First-principles data

r2SCAN gives SrCu$_{2}$GeS$_{4}$ (I-42m) a total magnetic moment per atom of 0.00 Bohr magnetons per atom.
the RPA on the bulk modulus (on r2SCAN's orbitals) predicts that ordered ZnSe$_{0.8}$S$_{0.2}$ (R3m) has a bulk modulus in the random-phase approximation of 69.6 GPa.
AFQMC on the volume (with the RPA's size correction) predicts that Sr$_{3}$AsP$_{2}$ (P-62m) has a B$_{0}$ (AFQMC) of 42.1 GPa, a volume from auxiliary-field quantum Monte Carlo of 29.10 A^3/atom and an AFQMC volume correction of 0.3 %.
r2SCAN predicts that the (110) surface of La3Tl (Pm-3m) has a surface formation energy of 0.93 J m⁻².
r2SCAN predicts that Ca$_{5}$Al$_{2}$Si$_{3}$O$_{14}$ (P1) has a total magnetic moment per atom of 0.00 Bohr magnetons per atom.
r2SCAN predicts that the (110) surface of Cu2CdSiTeS3 (Pmn21) has a VBM depth below vacuum of 4.99 eV.
r2SCAN gives the (011) face of YAu$_{3}$Ga$_{2}$ (Pnma) a work function of 3.60 eV.
diffusion Monte Carlo on cohesion (with LDA's fixed nodes, against r2SCAN) gives RbBa2I5 (P21/c) a DMC correction to the cohesive energy of 0.10 eV per atom.
HSE06 gives Y3AlO6 (Cmc21) a theoretical direct gap E$_{g}$^dir of 6.22 eV and a bandgap calculated with spin–orbit coupling (SOC) of 6.07 eV.
r2SCAN predicts that MgNiSnO4 (P4122) has a mass density of 5.52 g/cm3, a decomposition energy ΔE$_{d}$ (compound minus competing phases) of 10 meV/atom and an atomization energy per atom of 4.98 eV per atom.
r2SCAN+rVV10 gives Bi$_{3}$AsTe$_{3}$ (P2$_{1}$/m) a total magnetic moment per atom of 0.00 Bohr magnetons per atom.
r2SCAN predicts that ZrPtSn (F-43m) has a k²_max (thickness-shear mode) of 0.0 %, a maximum e$_{31}$,f of 0.02 C m⁻² and a maximum energy harvesting figure of merit e$_{31}$,f²/ε of 0.0 GPa.
r2SCAN gives cubic ScF$_{3}$ a total magnetic moment per atom of 0.00 Bohr magnetons per atom.
r2SCAN gives FeAs2 (Pnnm) a mass density of 7.59 g/cm3, a decomposition energy ΔE$_{d}$ (compound minus competing phases) of -43 meV/atom and an atomization energy per atom of 3.60 eV per atom. When it is measured, the density is 7.4 g/cm³ (loellingite).
r2SCAN+rVV10 predicts that SrZn(CO$_{3}$)$_{2}$ (R-3) has an E$_{f}$ of -2.04 eV per atom.
r2SCAN+U gives CuTi$_{2}$O$_{5}$ (C2/c) a mass density of 4.68 g/cm3 and a decomposition energy ΔE$_{d}$ (compound minus competing phases) of 57 meV/atom.